Calculated properties

r2SCAN+D3(BJ) run on ordered In0.25Ga0.75Se (space group Cm, monoclinic) finished: unit-cell parameter a = 16.46 angstrom, b-axis length = 3.815 angstrom, cell parameter along the c axis = 6.623 angstrom, calculated density = 5.158 g/cm3, ⟨dNN⟩ = 2.474 angstrom, interaxial angle β in the conventional cell = 97.91 degrees
PET-OMAD-S (machine-learned potential) run on Mg3ZnSi4N8 (space group P1, triclinic) finished: G_VRH = 104.0 GPa, VRH Young's modulus = 260.9 GPa, largest normal-mode wavenumber at the simulation cell's Brillouin-zone center = 932.3 cm-1, mixing enthalpy with respect to Pna21 ZnSiN2 and Pna21 MgSiN2 = -1.289 meV atom⁻¹, νH = 0.255, vL (polycrystal) = 9.418 km s⁻¹